{"compound": "Y3As2Bi", "space_group": "P-3m1", "method": "GGA-PBEsol", "DOS near E_F (about ±0.2 eV) [states/eV per atom]": 0.240}
{"compound": "RuAl₇", "space_group": "No. 65", "method": "r²SCAN", "DOS near E_F (about ±0.2 eV) [states/eV per atom]": 0.459, "shear modulus (VRH average) [GPa]": 46.45, "isotropic Young's modulus in the Voigt–Reuss–Hill (VRH) scheme [GPa]": 123.9, "Poisson's ratio (Voigt–Reuss–Hill average)": 0.334, "polycrystalline P-wave velocity [km s⁻¹]": 6.795, "transverse elastic wave velocity in the polycrystal [km s⁻¹]": 3.395}
{"compound": "Au₃ZnGa₂", "space_group": "No. 123", "system": "at the lattice parameters of Ir₃ZnGa₂", "method": "r²SCAN+SOC", "DOS near E_F (about ±0.2 eV) [states/eV per atom]": 0.187}
{"compound": "PbTaO3", "space_group": "Pm-3m", "method": "TPSS", "DOS near E_F (about ±0.2 eV) [states/eV per atom]": 0.424}